ordered Sc0.5In0.5N [P4/mmm] / PW91 (remark: doubtful: it includes the strain energy of another functional's geometry) / energy of mixing from ScN and InN in the Fm-3m structure 74.31 meV/atom
Sc3InN4 [Pm-3m] / PW91 (remark: doubtful: it includes the strain energy of another functional's geometry) / energy of mixing from ScN and InN in the Fm-3m structure 55.90 meV/atom